DFT results

PtRhBa$_2$N [P4/mmm, tetragonal]
functional: r²SCAN+rVV10
Ba 5p orbital occupancy per atom: 6.0
DOS-weighted average of E − E$_F$ over occupied Ba 5p states: -12.98 eV
Rh 4d orbital occupancy per atom: 8.0
DOS-weighted average of E − E$_F$ over occupied Rh 4d states: -2.43 eV
Pt 5d orbital occupancy per atom: 9.5
DOS-weighted average of E − E$_F$ over occupied Pt 5d states: -1.59 eV

TiAgF$_5$ [C2/c, monoclinic]
functional: DFT (r2SCAN)
Ag 4d orbital occupancy per atom: 9.9
occupied Ag 4d band centre relative to the VBM: -0.76 eV
Ti 3d orbital occupancy per atom: 1.7
occupied Ti 3d band centre relative to the VBM: -5.56 eV
F 2p orbital occupancy per atom: 5.5
occupied F 2p band centre relative to the VBM: -4.52 eV

HgKSbS$_3$ [C2/c, monoclinic]
functional: r²SCAN+rVV10
Sb 5p orbital occupancy per atom: 2.6
S 3p orbital occupancy per atom: 4.9
occupied S 3p band centre relative to the VBM: -2.12 eV

Fe$_2$V [I4/mmm, tetragonal]
functional: DFT (r2SCAN)
V 3d orbital occupancy per atom: 4.0
DOS-weighted average of E − E$_F$ over occupied V 3d states: -2.20 eV
Fe 3d orbital occupancy per atom: 6.7
DOS-weighted average of E − E$_F$ over occupied Fe 3d states: -2.75 eV

CaPd2GeSi [P4/nmm]
functional: DFT (r2SCAN)
Si 3p orbital occupancy per atom: 3.1
DOS-weighted average of E − E$_F$ over occupied Si 3p states: -3.37 eV

Cu3Au-type Pt$_3$Cr
functional: DFT (r2SCAN)
Cr 3d orbital occupancy per atom: 4.9
DOS-weighted average of E − E$_F$ over occupied Cr 3d states: -2.09 eV
Pt 5d orbital occupancy per atom: 8.9
DOS-weighted average of E − E$_F$ over occupied Pt 5d states: -3.67 eV

Cs$_5$AsS$_4$Cl$_2$ [Amm2, orthorhombic]
functional: r²SCAN+rVV10
Cs 5p orbital occupancy per atom: 6.0
occupied Cs 5p band centre relative to the VBM: -7.67 eV
As 4s orbital occupancy per atom: 1.4
occupied As 4s band centre relative to the VBM: -12.49 eV
As 4p orbital occupancy per atom: 2.7
S 3p orbital occupancy per atom: 4.9

SrAg2SnSe3S [P1]
functional: r²SCAN+rVV10
Ag 4d orbital occupancy per atom: 9.8
occupied Ag 4d band centre relative to the VBM: -4.52 eV
Sn 5s orbital occupancy per atom: 1.2
occupied Sn 5s band centre relative to the VBM: -9.59 eV
Sn 5p orbital occupancy per atom: 2.1
Se 4p orbital occupancy per atom: 4.8

Ga$_2$RhNb [P4/mmm, tetragonal]
functional: DFT (r2SCAN)
Nb 4d orbital occupancy per atom: 4.3
DOS-weighted average of E − E$_F$ over occupied Nb 4d states: -2.42 eV
Rh 4d orbital occupancy per atom: 8.4
DOS-weighted average of E − E$_F$ over occupied Rh 4d states: -3.04 eV
Ga 4s orbital occupancy per atom: 1.0
DOS-weighted average of E − E$_F$ over occupied Ga 4s states: -7.73 eV

TaPaBaS$_6$ [P$\bar{3}$1c, trigonal]
functional: r²SCAN+rVV10
S 3p orbital occupancy per atom: 4.6
occupied S 3p band centre relative to the VBM: -1.80 eV

ZnPtScY [F$\bar{4}$3m, cubic]
functional: DFT (r2SCAN)
Y 4d orbital occupancy per atom: 2.5
DOS-weighted average of E − E$_F$ over occupied Y 4d states: -2.51 eV
Sc 3d orbital occupancy per atom: 1.8
DOS-weighted average of E − E$_F$ over occupied Sc 3d states: -2.12 eV
Pt 5d orbital occupancy per atom: 9.0
DOS-weighted average of E − E$_F$ over occupied Pt 5d states: -3.60 eV

Rh$_4$Sr$_2$Ge$_3$Sb [P$\bar{4}$m2, tetragonal]
functional: DFT (r2SCAN)
Rh 4d orbital occupancy per atom: 8.5
DOS-weighted average of E − E$_F$ over occupied Rh 4d states: -2.73 eV
Ge 4s orbital occupancy per atom: 1.5
DOS-weighted average of E − E$_F$ over occupied Ge 4s states: -9.08 eV
Ge 4p orbital occupancy per atom: 2.9
DOS-weighted average of E − E$_F$ over occupied Ge 4p states: -3.43 eV

ThInLiCl$_6$ [P$\bar{3}$1c, trigonal]
functional: r²SCAN+rVV10
In 5s orbital occupancy per atom: 2.0
occupied In 5s band centre relative to the VBM: -1.78 eV
In 5p orbital occupancy per atom: 0.7
Th 6d orbital occupancy per atom: 2.0
Th 5f orbital occupancy per atom: 0.6
occupied Th 5f band centre relative to the VBM: -2.48 eV

Zn$_2$Sb [C2/m, monoclinic]
functional: DFT (r2SCAN)
Zn 3d orbital occupancy per atom: 10
DOS-weighted average of E − E$_F$ over occupied Zn 3d states: -7.65 eV
Sb 5s orbital occupancy per atom: 1.9
DOS-weighted average of E − E$_F$ over occupied Sb 5s states: -9.27 eV
Sb 5p orbital occupancy per atom: 4.0
DOS-weighted average of E − E$_F$ over occupied Sb 5p states: -3.08 eV

Na$_2$O$_2$Cl [C2/m, monoclinic]
functional: DFT (r2SCAN)
Cl 3p orbital occupancy per atom: 5.8
occupied Cl 3p band centre relative to the VBM: -3.33 eV
O 2p orbital occupancy per atom: 4.3
occupied O 2p band centre relative to the VBM: -4.69 eV

Li$_2$RbAs [Pmmn, orthorhombic]
functional: r²SCAN+rVV10
Rb 4p orbital occupancy per atom: 6.0
occupied Rb 4p band centre relative to the VBM: -12.14 eV
As 4s orbital occupancy per atom: 1.7
occupied As 4s band centre relative to the VBM: -9.27 eV
As 4p orbital occupancy per atom: 4.9
occupied As 4p band centre relative to the VBM: -1.19 eV

NiCa$_2$C$_2$ [C2/c, monoclinic]
functional: DFT (r2SCAN)
Ni 3d orbital occupancy per atom: 8.9
DOS-weighted average of E − E$_F$ over occupied Ni 3d states: -2.56 eV
C 2p orbital occupancy per atom: 3.6
DOS-weighted average of E − E$_F$ over occupied C 2p states: -5.42 eV

Al$_5$InSr$_3$Ba$_2$ [P$\bar{6}$m2, hexagonal]
functional: DFT (r2SCAN)
Al 3p orbital occupancy per atom: 2.6
DOS-weighted average of E − E$_F$ over occupied Al 3p states: -2.21 eV

Sc11Pd4Al9 [Cmmm]
functional: DFT (r2SCAN)
Sc 3d orbital occupancy per atom: 1.9
DOS-weighted average of E − E$_F$ over occupied Sc 3d states: -1.95 eV
Pd 4d orbital occupancy per atom: 9.2
DOS-weighted average of E − E$_F$ over occupied Pd 4d states: -4.06 eV
Al 3p orbital occupancy per atom: 2.5
DOS-weighted average of E − E$_F$ over occupied Al 3p states: -2.47 eV

Ir$_2$Ni [Cm, monoclinic]
functional: DFT (r2SCAN)
Ni 3d orbital occupancy per atom: 8.7
DOS-weighted average of E − E$_F$ over occupied Ni 3d states: -2.20 eV
Ir 5d orbital occupancy per atom: 7.9
DOS-weighted average of E − E$_F$ over occupied Ir 5d states: -3.91 eV

La2Ir4CuSn3 [P-4m2]
functional: DFT (r2SCAN)
La 5d orbital occupancy per atom: 2.0
DOS-weighted average of E − E$_F$ over occupied La 5d states: -2.68 eV
La 4f orbital occupancy per atom: 0.2
DOS-weighted average of E − E$_F$ over occupied La 4f states: -1.81 eV
Ir 5d orbital occupancy per atom: 8.2
DOS-weighted average of E − E$_F$ over occupied Ir 5d states: -2.52 eV

C$_4$H$_7$NO$_4$ (aspartic acid) [C2/c, monoclinic]
functional: r²SCAN+rVV10
C 2p orbital occupancy per atom: 2.4
occupied C 2p band centre relative to the VBM: -5.17 eV
H 1s orbital occupancy per atom: 0.6
occupied H 1s band centre relative to the VBM: -5.97 eV
O 2p orbital occupancy per atom: 4.7
occupied O 2p band centre relative to the VBM: -2.92 eV

Bi$_2$HgBa$_2$ [Cmc2$_1$, orthorhombic]
functional: r²SCAN+rVV10
Ba 5p orbital occupancy per atom: 6.0
DOS-weighted average of E − E$_F$ over occupied Ba 5p states: -13.87 eV
Hg 5d orbital occupancy per atom: 10
DOS-weighted average of E − E$_F$ over occupied Hg 5d states: -7.24 eV
Bi 6s orbital occupancy per atom: 1.9
DOS-weighted average of E − E$_F$ over occupied Bi 6s states: -10.39 eV

FeMn$_2$GeN [P4/mmm, tetragonal]
functional: DFT (r2SCAN)
Mn 3d orbital occupancy per atom: 5.6
DOS-weighted average of E − E$_F$ over occupied Mn 3d states: -3.10 eV
Fe 3d orbital occupancy per atom: 6.6
DOS-weighted average of E − E$_F$ over occupied Fe 3d states: -2.93 eV
Ge 4s orbital occupancy per atom: 1.6
DOS-weighted average of E − E$_F$ over occupied Ge 4s states: -9.37 eV